First-principles data

Task: estimate the a mean-field microkinetic model on r2SCAN+rVV10//rev-vdW-DF2 (worse than guessing on published processes) result for thermal ALD of Mo on Mo(110) from MoHCp(CO)3, then O2, then H2 (doses: 10 Pa for 2 s then 100 Pa for 10 s then 100 Pa for 10 s, with 5 s purges) (remark: this model missed its lab check; the model has no sink for the precursor's carbon, so any that stays limits growth; saturation is unsure, as dense layers rebuild the surface; self-limited growth, with solid MoO2 favoured).
Answer: net Mo growth per cycle (300 °C) 4.3 atoms/nm²